First-principles data

Compound, Symmetry, Functional, Result
MnFeSn4, I422, r2SCAN, largest atomic moment 3.41 μB; magnetisation 0.00 T; size of the spin polarisation at Fermi level 0.00 %; lead of parallel spins over the best other order -54 meV per magnetic atom
Na13Pb2(104) surface, P-1, r2SCAN, surface energy 0.28 J/m2